{"compound": "aluminum at a Σ7 (321)[-111] symmetrical tilt grain boundary in face-centered cubic iridium", "system": "sitting substitutionally on Ir positions, solute excess counted as 3.62 solute atoms per nm²", "method": "r2SCAN + Landauer transport", "remark": "this method missed its lab check on pure metals' clean boundaries; the solute changed the boundary's structure; may not be converged", "Δγ_GB (specific resistance change from the clean GB) [fΩ m²]": 0.095, "resistance–area product (RA) [fΩ m²]": 0.850, "electron reflection coefficient R (mean) [%]": 63.0, "Landauer conductance per unit area [×10¹⁵ S/m²]": 0.7412}